Calculated properties

According to r2SCAN+rVV10, RbAu2 (Pmma) has a formation energy from the elements of -0.19 eV per atom.
According to r2SCAN+D4, BNH2 (Cmc21) has a formation energy from the elements of -0.65 eV per atom.
According to r2SCAN+rVV10, orthorhombic Ti2O7S (F222) has a formation energy from the elements of -2.54 eV per atom.
At the r2SCAN+rVV10 level, orthorhombic GeAs2S (Pmn21) shows a formation energy from the elements of -0.14 eV per atom.
According to DFT (r2SCAN), tetragonal InPd2Ti2 (P4/mbm) has a formation energy from the elements of -0.53 eV per atom.
According to DFT (r2SCAN), tetragonal KNaN6 (P4/mcc) has a formation energy from the elements of -0.14 eV per atom.
At the DFT (r2SCAN) level, cubic PtPdNa2H6 (Fm-3m) shows a formation energy from the elements of -0.36 eV per atom.
According to DFT (r2SCAN), rhombohedral Th5Y2O13 (R3m) has a formation energy from the elements of -4.05 eV per atom.